First-principles data

formula & system & method & remark & harmonic wavenumber of the band's lowest mode [cm-1] & harmonic wavenumber of the band's highest mode [cm-1] \\
\hline
hydroxylated α-cristobalite SiO₂(101) (single silanols, 4.9 OH/nm²) & band of the bend of CH bonded to two C and Ru (mixed with the Si-O stretch of OH bonded to Ru and Si; the 5th highest in wavenumber of 5 such; 7 modes per cell) at the reacting site before the step O-Ru(C5H5)* + H2O → O-Ru(OH)* + CpH (earlier: RuCp2 binds at O-H and loses Cp as CpH), 1.6 nm² supercell & r2SCAN+rVV10 & such values missed their lab check in r2SCAN+rVV10 & 818 & 903 \\